Task: estimate the HSE03 result for orthorhombic strontium cobalt oxide SrCo2O3 (space group Cmmm, no. 65) (+2.25% [001]/[010] shear strain).
Answer: calculated band-gap energy 0.00 eV

Task: estimate the LDA result for triclinic In6PAs2Sb3 (space group P1, no. 1).
Answer: calculated band-gap energy 0.00 eV

Task: estimate the HSE06 result for Ag2GeSSe2 (space group Cmc21) (-1.2% biaxial strain in the (001) plane).
Answer: calculated band-gap energy 1.12 eV

Q: What does HSE06 give for β-UCdO4 ([001] axis strained uniaxially by +1.6%)?
A: The calculated band-gap energy is 3.80 eV.

Q: What does HSE06 give for tetragonal ordered Nb0.8Ta0.2C (space group I4/m, no. 87)?
A: The calculated band-gap energy is 0.00 eV.

Task: estimate the HISS result for rhombohedral Ti7Ni6 intermetallic (space group R-3m, no. 166) (ε_biax = -0.75% in the (0001) plane).
Answer: calculated band-gap energy 0.00 eV

Task: estimate the rVV10 result for orthorhombic CoC4N2H4I2 (space group Cmmm, no. 65).
Answer: calculated band-gap energy 0.00 eV

Q: What does GGA-PBEsol give for Cu2ZnSnS4 (space group Pmn21) (+2.4% biaxial strain in the (010) plane, other dimensions held)?
A: The calculated band-gap energy is 0.00 eV.

Q: What does WC give for orthorhombic VNiPd intermetallic (space group Pmmn, no. 59) (with the lattice vectors of NbNiPd)?
A: The calculated band-gap energy is 0.00 eV.

Task: estimate the PBEsol+D3(BJ) result for monoclinic SiH4 (space group C2/c, no. 15).
Answer: calculated band-gap energy 4.81 eV

Q: What does MS-PBEl give for Zr2PtS2Se4 (space group P3m1)?
A: The calculated band-gap energy is 0.30 eV.

Q: What does LDA give for TaW3Se8 (space group P-6m2) (+2% uniaxial strain along [11-20])?
A: The calculated band-gap energy is 0.00 eV.